Computed values

compound; space group; method; result
WCoNiSi₃; Pmm2; r²SCAN; volume 13.6 Å³ per atom
SrNi₂F₆; P-31m; AK13; net magnetic moment 0.44 μB per atom
Sc₂InGaN₄; R3m; LDA; calculated smallest direct gap 1.289 eV
CsOsF₆; R-3m; HISS; mean electron effective mass 6.06 electron masses